Computed values

1. tetragonal tantalum molybdenum carbide (TaMoC) [P4/nmm], (110) facet, slab: large: RPBE adsorption energy of H by RPBE -0.75 eV, adsorption energy of S by RPBE -2.85 eV, adsorption energy of H less that of S by RPBE 2.09 eV
2. Heusler FeCo2Ge [Fm-3m], (110) facet, slab: large: RPBE adsorption energy of H by RPBE -0.56 eV, adsorption energy of Cl by RPBE -1.18 eV, adsorption energy of H less that of Cl by RPBE 0.62 eV
3. Co2GaGe [P21], (100) surface: RPBE adsorption energy of H by RPBE -0.04 eV
4. WNi5Cu3 [Pmmn], (001) surface: RPBE adsorption energy of H by RPBE -0.18 eV, adsorption energy of OH by RPBE -0.10 eV, adsorption energy of H less that of OH by RPBE -0.08 eV